Computed values

Compound  System  Method  Remark  Result
hexagonal La2O3(0001) with 11.6 HBr nm⁻² adsorbed on the initially clean surface  1.20 nm² cell  r2SCAN+rVV10  a rebuilt layer, which a real surface needn't reach  mean Bader charge (added H bonded to 1 O) 0.58 e; mean H-O bond length (added H bonded to 1 O) 0.969 Å
rearranged bare monoclinic ZrO2(001) after adsorption of 5.6 HBr/nm²  1.07 nm² cell  r2SCAN+rVV10  a rebuilt layer, which a real surface needn't reach  mean Bader charge (added Br bonded to 1 Zr) -0.67 e; mean Br-Zr bond length (added Br bonded to 1 Zr) 2.753 Å
H-capped Ge(100)-(2×1) dimer surface, one H per dimer atom, after F substitution of 6.3 H per square nanometre  1.28 nm² cell  r2SCAN+rVV10  -  mean Bader charge (added F bonded to 1 Ge) -0.69 e; mean F-Ge bond length (added F bonded to 1 Ge) 1.733 Å
H adsorbed on clean Ag(111), coverage 3.5 nm⁻²  0.86 nm² cell  r2SCAN+rVV10  -  mean Bader charge (added H bonded to 3 Ag, in an fcc hollow) -0.23 e; mean H-Ag bond length (added H bonded to 3 Ag, in an fcc hollow) 1.909 Å
initially bare Rh(100), after adsorbing 13.9 Br per nm²  1.15 nm² cell  r2SCAN+rVV10  a rebuilt layer, which a real surface needn't reach; its electronic state is in doubt  mean Bader charge (added Br bonded to 2 Rh) -0.33 e; mean Br-Rh bond length (added Br bonded to 2 Rh) 2.513 Å
initially bare Si(100), with buckled dimers (p(2×2)), after adsorbing 10.2 N per nm²  1.18 nm² cell  r2SCAN+rVV10  a rebuilt layer, which a real surface needn't reach  mean Bader charge (added N bonded to 3 Si, with at least one of those over 0.6 Å above it) -2.35 e; mean N-Si bond length (added N bonded to 3 Si, with at least one of those over 0.6 Å above it) 1.768 Å
Si0.5Ge0.5(100) with the buckled-dimer p(2×2) reconstruction, originally bare, with an adsorbed Cl density of 6.5 atoms nm⁻²  1.23 nm² cell  r2SCAN+rVV10  one random arrangement of the alloy  mean Bader charge (added Cl bonded to 1 Ge) -0.53 e; mean Cl-Ge bond length (added Cl bonded to 1 Ge) 2.163 Å
reconstructed alpha-cristobalite SiO2(101) slab with NH2, 1.2 HCl per nm² adsorbed  1.63 nm² cell  r2SCAN+rVV10  the surface is metastable, as it has a lower form  mean Bader charge (added H bonded to 1 N) 0.48 e; mean H-N bond length (added H bonded to 1 N) 1.049 Å
initially bare α-Al2O3(1-102), after replacing 0.8 O per nm² by S  1.22 nm² cell  r2SCAN+rVV10  -  mean Bader charge (added S bonded to 2 Al) -1.55 e; mean S-Al bond length (added S bonded to 2 Al) 2.257 Å
initially bare Ru(10-10), after adsorbing 2.2 S per nm²  0.92 nm² cell  r2SCAN+rVV10  r2SCAN+rVV10's magnetism here may be an artefact  mean Bader charge (added S bonded to 4 Ru) -0.55 e; mean S-Ru bond length (added S bonded to 4 Ru) 2.384 Å
initially bare InP(110), after adsorbing 0.7 O per nm²  1.47 nm² cell  r2SCAN+rVV10  this coverage is unstable against its neighbours, or a lower structure was missed  mean Bader charge (added O bonded to 1 P) -1.43 e; mean O-P bond length (added O bonded to 1 P) 1.511 Å